Calculated properties

Within ωB97M-V/SMD//B3LYP-D4, the aqueous cleavage of the Ge-O bond of Ge(OH)3-OSiH3 (a cluster model of SiGe's oxide) by acetic acid (microsolvated by 3 extra waters, 1 mol/L etchant, associative route) (remark: this method missed its lab check) is found to have a ΔEel(separated reactants → reactant complex) of -47.5 kJ mol⁻¹, a TS1 electronic energy relative to infinitely separated reactants (Ge-O bond forming, H transferring) of -20.5 kJ mol⁻¹, a ΔE_elec of the first intermediate (adduct) vs. separated reactants of -38.1 kJ mol⁻¹, a ΔE_elec of the H-transfer transition state TS2 vs. separated reactants of -5.1 kJ mol⁻¹, an INT2 (adduct) electronic energy relative to infinitely separated reactants of -22.3 kJ mol⁻¹ and a relative electronic energy of TS3 (Ge-O scission, separated reactants set to zero) of -17.9 kJ mol⁻¹. the aqueous cleavage of the Ge-H bond of Ge(GeH3)2F-H (a cluster model of germanium) by F⁻ (3 further explicit waters, etchant at 1 mol/L, associative path) was studied in ωB97M-V/SMD//B3LYP-D4 (remark: this method missed its lab check), where its ΔEel(separated reactants → reactant complex) equals -33.4 kJ mol⁻¹, its electronic energy change on forming the intermediate adduct from the isolated reactants equals -49.0 kJ mol⁻¹ and its electronic energy of the second transition state (Ge–H bond breaking with hydrogen transfer) with respect to the isolated reactants equals 100.3 kJ mol⁻¹.